Ga3Al2Bi5 [I-4m2]; PET-OMAD-S (machine-learned potential) (remark: without LO-TO splitting); highest-frequency Γ mode without LO–TO splitting 286 cm-1
tetragonal Hf3BC3 [P4/mmm]; GGA-PBEsol; heat of formation -0.81 eV/atom
triclinic CaKI2Br [P1], +2% equibiaxial strain in (001); GGA-PBEsol; frequency of the lowest Γ-point optical mode (negative values denote imaginary frequencies) 31.11 cm-1; relative permittivity ε_r (electronic contribution, averaged over directions) 3.124; long-wavelength refractive index n_∞ averaged over polarisation directions 1.767
CdCo2P2 [I4/mmm]; vdW-DF3-opt1; average volume per atom 13.2 A^3/atom